First-principles data

DFT-PBEsol gives Sc2AsSe (space group P6_3/mmc) an elastic modulus C33 of 165.9 GPa, an elastic modulus C44 of 77.67 GPa and a VRH Poisson's ratio of 0.232.
DFT-PBEsol gives Sc4PdNi2Zn (space group R-3m) an elastic modulus C33 of 172.6 GPa, an elastic modulus C44 of 31.09 GPa, a VRH Poisson's ratio of 0.352, a longitudinal acoustic velocity (polycrystalline average) of 5.181 km s⁻¹, a transverse acoustic velocity vT in polycrystalline form of 2.479 km s⁻¹ and a Debye temperature from elastic constants of 326.1 K.